{"formula": "Br6LiNaSn2", "sg": "No. 146", "xc": "PET-MAD-S 1.6 (machine-learned potential)", "remark": "without LO-TO splitting", "top optical phonon [cm⁻¹]": 212}
{"formula": "TaRh", "sg": "P4/mmm", "xc": "PET-OMAD-S (machine-learned potential)", "volume [Å³ per atom]": 15.4}
{"formula": "CdCsI6Sc", "sg": "No. 149", "xc": "GAM", "remark": "doubtful", "hole mass (harmonic mean over directions) [m_e]": 1.459}
{"formula": "rock-salt silicon carbide", "xc": "r2SCAN", "density [g/cm³]": 4.072, "mean distance to the nearest neighbour [Å]": 2.015, "lattice constant a [Å]": 4.029, "shortest distance from Si to another atom [Å]": 2.015, "measured": "SiC (α, P63mc): density = 3.2 g/cm³ (ceramic, sintered)"}
{"formula": "AsBa2La2P", "sg": "No. 74", "xc": "r2SCAN+rVV10", "calculated band gap [eV]": 0.00}
{"formula": "Ag4BaSb4Sr3", "sg": "No. 12", "xc": "HSE06", "remark": "doubtful", "mean electron mass [electron masses]": 0.26}
{"formula": "RbBiSTe", "sg": "R3m", "xc": "PBEsol", "density [g/cm³]": 5.788, "mean distance to the nearest neighbour [Å]": 3.035, "lattice constant a [Å]": 4.318, "lattice constant c [Å]": 24.20, "mean distance from the Rb site to its 6 nearest neighbours [Å]": 3.458}
{"formula": "MoNbSeTe3", "sg": "No. 156", "case": "-1.5% biaxial strain in the (0001) plane", "xc": "r2SCAN", "calculated band gap [eV]": 0.00}